Simulation summary

Zn6Se2Te3S (space group P1, no. 1) / PBEsol (remark: doubtful) / ⟨ε∞⟩ 8.195 / static refractive index n(0) averaged over directions 2.863
HfMoTi2Si4 (space group Pm, no. 6) / r2SCAN / formation energy from the elements -0.65 eV atom⁻¹
Cu2Au2Ag (space group C2/c, no. 15) / PBEsol / incompressibility 158 GPa
Cs3AuCl2 (space group I4/mmm, no. 139) / PBEsol / incompressibility 13 GPa